PBE run on CoCuGeSi (space group Pmn21) finished: electronic DOS in a window of about ±0.2 eV centered on the Fermi energy = 0.369 states/eV per atom
PBEsol run on Cu (space group Fm-3m) finished: electronic DOS in a window of about ±0.2 eV centered on the Fermi energy = 0.298 states/eV per atom, average electron speed at the Fermi level = 10.94 10⁵ m/s
LDA run on ZrVC2 (space group R-3m), (11-20) surface, 4.7 Å film finished: electronic DOS in a window of about ±0.2 eV centered on the Fermi energy = 0.535 states/eV per atom
PBEsol run on Ti2AlC MAX phase (space group P6_3/mmc, hexagonal) finished: electronic DOS in a window of about ±0.2 eV centered on the Fermi energy = 0.335 states/eV per atom
PBE run on IrCoAl2, (110) film, about 8 Å thick, with Ge for the outermost Al finished: electronic DOS in a window of about ±0.2 eV centered on the Fermi energy = 0.523 states/eV per atom
PBEsol run on B27 TiSi, (100) surface, thickness t = 6.5 Å (remark: doubtful) finished: electronic DOS in a window of about ±0.2 eV centered on the Fermi energy = 0.565 states/eV per atom
PBEsol run on NiTe, (10-10)-cut slab, approximately 10 Å thick, with S on the outermost Te sites finished: electronic DOS in a window of about ±0.2 eV centered on the Fermi energy = 0.658 states/eV per atom
r2SCAN run on α-Ta, (110) surface, thickness t = 7.0 Å finished: electronic DOS in a window of about ±0.2 eV centered on the Fermi energy = 1.267 states/eV per atom